Computed values

[r2SCAN+rVV10] (110) Hf4Zn2N surface in Fd-3m, #227: E_surf = 2.35 J m⁻²
[HSE06, as a correction to r2SCAN+rVV10] (11-20) AlSiCN surface in P3m1, #156: ionisation energy (IE) of the most stable crystal face calculated with HSE06 = 6.20 eV, electron affinity χ calculated with HSE06 = 1.77 eV